Simulation summary

When Al2NP (space group R3m) is calculated with GGA-PBEsol, the cell parameter a is 3.447 Å, the length of lattice vector c is 17.44 Å, the volumetric mass density is 2.747 g/cm3 and the avg. NN distance r$_{NN}$ is 2.027 Å.